Simulation summary

N on O's site in amorphous InGaZnO4 (cooled at 270 K/ps), Fermi level at the conduction band minimum, against ½N2 and ½O2 | r2SCAN (remark: a learned potential made the glass; not checked against measurements, and a related check on crystals missed) | standard deviation over sites of the formation energy (charge +1): 0.45 eV | standard deviation over sites of the formation energy (charge -1): 0.34 eV